Computed values

When a surface W atom (bonded to 10 W, and to O of the adsorbate; 0.2 Å above the adsorbate-free surface's top heavy atom) beside intact adsorbed benzaldehyde on bare W(110) (coverage 0.88 per nm²) is calculated with r²SCAN ΔSCF on r²SCAN+rVV10 geometries (remark: its lab check passed, but had no case like this), the W 4f7/2 BE (vs. EF, one-point calibration to experiment) is 31.70 eV, the W 4f7/2 binding energy shift relative to the substrate peak is 0.31 eV, the W 4f7/2 CLS in the initial-state approximation, relative to the substrate peak is 0.47 eV and the relaxation contribution to the W 4f7/2 chemical shift with respect to the substrate peak is -0.16 eV.